Compound, Space group, System, Method, "Calculated direct gap Eg,dir [eV]"
LiPSe2, "Cc, No. 9", +0.8% (100) biaxial strain, SCAN, 1.239